compound, case, functional, remark, result
"RhF₆* → RhF₅* + F* on Si-terminated RhSi(011) (MnP type, b < a < c) with 7.6 I nm⁻² preadsorbed", surface cell area 1.58 nm², rev-vdW-DF2, "this method missed its lab check on clean surfaces' barriers; the layer rearranges into a higher form than its reference, and a lower one may exist", "activation energy from the adsorbed reactant 0.26 eV; ΔEa,app (covered − clean), with gas-phase reference states 1.87 eV"
O vacancy near the interface of HfO2/SiO2 on Si(001) (model 2), "interface 3 (2nd SiO₂/HfO₂) + 3.7 Å into a-HfO₂, site with 3 bonded Hf", HISS, one site in one model; a metastable level in HSE06; a lower structure may be missing; the same calculation in HSE06 missed its lab check, +2/+1 trap level above the silicon valence band edge 1.38 eV
HCO on PF₃-precovered Ir(111) (2.9 PF₃/nm²), surface cell area 1.03 nm², rev-vdW-DF2, -, Bader charge on the adsorbate (net) -0.25 e; change in work function due to adsorption -0.18 eV; upper end of the adsorbate's harmonic vibrational spectrum 2903 1/cm
gaseous NiI(NH2), name: amidoiodonickel, binary-encounter-Bethe (BEB) theory on Hartree-Fock orbitals with an ωB97M-V threshold, not checked against measurements, ⟨σ_ion v⟩ for Maxwellian electrons at kT_e = 2 eV 6.2e-16 m³/s